rhombohedral platinum indium silicide (PtInSi) (space group R-3m), (0001) surface / PET-MAD, on a structure that it relaxed and DFT didn't / MLIP adsorption energy of COOH (MLIP-relaxed structure) -0.62 eV / MLIP adsorption energy of HCOO (MLIP-relaxed structure) -1.80 eV / adsorption energy difference E_ads(COOH) − E_ads(HCOO) from MLIP relaxations 1.19 eV